Relaxed structures from a DFT study of the aqueous half-reaction [WF5(H2O)] + e⁻ ⇌ [WF5(H2O)]⁻

They can include metastable forms and fragments. Learned potentials proposed many of the starting structures.

A dissolved species (5 F, 2 H, 1 O and 1 W atoms, charge -1, triplet), relaxed in B3LYP-D4 in a continuum of water:
9
pbc="F F F"
W -0.215 -0.58 -0.067
F -0.843 -0.699 1.788
F 0.428 -0.422 -1.913
F -1.996 0.01 -0.638
F -0.716 -2.494 -0.387
F 1.578 -1.127 0.511
O 0.292 1.525 0.307
H 1.064 1.696 0.875
H 0.409 2.091 -0.477

A dissolved species (5 F, 2 H, 1 O and 1 W atoms, charge -1, triplet), relaxed in B3LYP-D4 in a continuum of water:
9
pbc="F F F"
W -0.081 0.615 -0.031
F -0.128 2.619 -0.05
F -1.497 0.563 1.324
F 1.34 0.619 -1.384
F 1.273 0.642 1.389
F -1.431 0.557 -1.453
O -0.075 -1.582 -0.01
H 0.075 -2.008 0.852
H 0.525 -2.025 -0.635

A dissolved species (5 F, 2 H, 1 O and 1 W atoms, charge -1, triplet), relaxed in B3LYP-D4 in a continuum of water:
9
pbc="F F F"
W -0.149 0.34 0.5
F -0.239 2.063 -0.432
F -2.036 0.011 0.078
F 1.752 0.639 0.878
F -0.056 -1.398 1.406
F -0.666 1.228 2.22
O 0.437 -0.601 -1.398
H -0.254 -1.09 -1.878
H 1.211 -1.192 -1.373

A dissolved species (5 F, 2 H, 1 O and 1 W atoms, charge -1, triplet), relaxed in B3LYP-D4 in a continuum of water:
9
pbc="F F F"
W -0.321 -0.36 0.394
F -0.969 1.26 1.29
F 1.349 -0.259 1.422
F 0.356 -1.948 -0.54
F -1.155 -1.511 1.806
F -1.975 -0.44 -0.658
O 0.568 0.899 -1.171
H 1.356 0.546 -1.621
H 0.792 1.813 -0.922

A dissolved species (5 F, 2 H, 1 O and 1 W atoms, charge -1, singlet), relaxed in B3LYP-D4 in a continuum of water:
9
pbc="F F F"
W -0.099 0.4 -0.454
F -0.426 2.141 0.536
F -1.945 -0.008 -0.373
F -0.396 1.601 -2.026
F 1.76 0.749 -0.479
F 0.227 -1.331 -1.461
O 0.225 -0.93 1.15
H 0.431 -1.872 1.003
H 0.222 -0.751 2.104

A dissolved species (5 F and 1 W atoms, charge -1, singlet), relaxed in B3LYP-D4 in a continuum of water:
6
pbc="F F F"
W 0.006 -0.049 -0.003
F 1.271 0.756 -1.206
F -0.3 0.864 1.663
F -0.654 -1.479 1.083
F -0.983 1.489 -0.6
F 0.661 -1.581 -0.937

A dissolved species (5 F, 2 H, 1 O and 1 W atoms, charge -1, singlet), relaxed in B3LYP-D4 in a continuum of water:
9
pbc="F F F"
W -0.127 -0.596 -0.076
F -0.854 -0.619 1.671
F 0.61 -0.488 -1.815
F -1.831 0.266 -0.762
F -0.649 -2.507 -0.361
F 1.571 -1.476 0.602
O 0.358 1.438 0.205
H -0.253 2.161 -0.028
H 1.175 1.82 0.564

A dissolved species (5 F, 2 H, 1 O and 1 W atoms, charge -1, singlet), relaxed in B3LYP-D4 in a continuum of water:
9
pbc="F F F"
W -0.491 0.358 -0.085
F -1.515 -0.946 0.828
F -1.19 -0.344 -1.857
F 0.608 1.613 -0.978
F -2.078 1.564 -0.259
F 0.177 1.069 1.697
O 1.199 -0.881 0.153
H 1.518 -1.581 -0.44
H 1.772 -0.852 0.941

A dissolved species with 12 outer waters (5 F, 26 H, 13 O and 1 W atoms, charge -1, triplet), relaxed in B3LYP-D4 in a continuum of water:
45
pbc="F F F"
W -1.807 -0.09 -1.01
F -2.444 -1.872 -0.492
F -2.218 0.588 0.805
F -1.198 1.7 -1.539
F -1.378 -0.756 -2.808
F -3.67 0.393 -1.647
O 0.122 -0.616 -0.322
H 0.963 -0.099 -0.517
H 0.264 -1.201 0.474
O 2.926 -1.216 -2.771
H 2.129 -1.806 -2.746
H 3.675 -1.792 -2.553
O -0.456 -3.858 -0.461
H -1.266 -3.319 -0.543
H -0.037 -3.479 0.338
O 0.63 -2.724 -2.803
H -0.049 -2.033 -2.928
H 0.358 -3.161 -1.962
O 2.418 0.656 1.901
H 2.52 0.589 0.923
H 2.425 -0.261 2.215
O -0.022 1.848 2.185
H 0.818 1.337 2.056
H -0.696 1.399 1.641
O -1.813 -1.201 2.992
H -2.098 -0.637 2.249
H -1.486 -0.556 3.663
O 2.357 0.622 -0.846
H 2.659 0.039 -1.588
H 2.072 1.495 -1.221
O -4.001 1.176 -4.218
H -3.257 0.783 -4.697
H -3.876 0.882 -3.289
O -0.835 0.826 4.624
H -0.489 1.28 3.818
H -0.048 0.593 5.139
O 0.845 4.134 0.885
H 1.648 4.403 1.356
H 0.509 3.351 1.386
O 1.246 2.982 -1.603
H 1.18 3.449 -0.734
H 0.362 2.576 -1.705
O 0.329 -2.266 1.746
H -0.429 -1.927 2.298
H 1.115 -2.228 2.311

A dissolved species with 12 outer waters (5 F, 26 H, 13 O and 1 W atoms, charge -1, triplet), relaxed in B3LYP-D4 in a continuum of water:
45
pbc="F F F"
W -0.611 -1.127 -1.283
F -0.936 -3.01 -0.943
F -1.87 -0.659 0.173
F -0.321 0.817 -1.584
F 0.6 -1.536 -2.762
F -2.16 -1.099 -2.589
O 1.041 -1.149 0.092
H 1.931 -0.843 -0.265
H 0.903 -0.61 0.949
O -3.624 1.14 -2.888
H -3.059 0.334 -2.856
H -3.052 1.831 -3.257
O 2.048 3.847 -0.035
H 1.242 3.41 0.337
H 2.724 3.757 0.653
O 1.505 -3.7 1.157
H 2.377 -3.663 1.579
H 1.386 -2.815 0.745
O -0.15 2.409 0.724
H -0.264 1.892 -0.097
H -1.035 2.823 0.89
O -2.658 3.444 1.027
H -3.151 2.684 0.617
H -2.97 3.481 1.944
O -3.847 1.287 -0.128
H -3.826 1.337 -1.113
H -3.208 0.575 0.071
O 3.237 -2.471 -2.554
H 3.468 -1.739 -1.945
H 2.296 -2.295 -2.736
O 3.354 -0.262 -0.831
H 3.057 0.588 -1.262
H 3.983 -0.012 -0.137
O -0.564 -3.761 2.962
H -0.205 -3.984 3.834
H 0.215 -3.771 2.352
O 2.265 1.895 -1.999
H 1.35 1.554 -1.973
H 2.263 2.628 -1.336
O 0.677 0.26 2.237
H -0.117 -0.195 2.611
H 0.333 1.087 1.819
O -1.57 -1.19 2.895
H -1.224 -2.114 2.943
H -1.834 -1.077 1.962
